formula & space group & method & result & measured \\
\hline
AlB2 & P6/mmm & DFT (r2SCAN) & crystal density 3.18 g cm⁻³; atomisation energy per atom 5.37 eV/atom; DOS at EF 0.116 per eV per atom & density = 3.19 g/cm³ (298 K) \\
Ni9Cu3Ge10Si2 & Pm & r2SCAN+rVV10 & magnetic moment 0.00 μB per atom & - \\